PY₅ (space group R-3m) was studied in DFT (PBEsol), where its theoretical electronic band gap equals 0.0 eV. Within vdW-DF2, HfRhSn (space group Pnma) is found to have a theoretical electronic band gap of 0.0 eV. Ge₃Ni₂PdPtSi (space group Pm) (under uniaxial strain of -0.8% in the [001] direction) was studied in rSCAN, where its near-Fermi-level density of states (DOS, window half-width ≈ 0.2 eV) equals 0.307 states/eV per atom. L12 Ir₃Zr (at 2 gigapascals) was studied in hybrid DFT (HSE06), where its bulk modulus equals 311 GPa.